DFT results

DFT-r2SCAN run on amorphous InGaZnO4 of low density (5.53 g/cm³), O atom (bonded to 3 In and 1 Zn; 3.12 Å from the defect) at interstitial H (charge -1; as a hydroxyl; nearest metals In at 2.5 Å, Ga at 2.6 Å, In at 2.8 Å, In at 2.8 Å and Zn at 2.9 Å) (remark: such values missed their lab check; a learned potential made the glass; it may ionize in a larger cell; metals trap two of the electrons, and in HSE06 such forms are almost never as stable as charge +1) finished: ¹⁷O QCC (C_Q) = 2.64 MHz, EFG asymmetry parameter η = 0.27
HSE06 ΔSCF on r2SCAN+rVV10 geometries run on (101) face of alpha-cristobalite SiO₂ carrying 4.9 hydroxyls per square nanometre as single silanols, surface O atom (bonded to Si, and to Hf of the adsorbate; 0.1 Å above the adsorbate-free surface's top heavy atom) beside the adsorbed product of the step O-Hf(MeCp)2(OMe)* + H2O + H2O → O-Hf(MeCp)2(OH)* + MeOH + H2O (earlier: Hf(MeCp)2Me(OMe) binds at O-H and loses Me as CH4), adsorbed at a surface density of 0.61 × 10¹⁴ per cm² (remark: its lab check passed, but had no case like this; the product may have lower forms) finished: binding energy Eb of the oxygen 1s level with respect to the vacuum level of the surface without adsorbates (calibrated to one measured line) = 536.42 eV, binding energy offset of the oxygen 1s photoemission peak from the substrate's own peak = -1.53 eV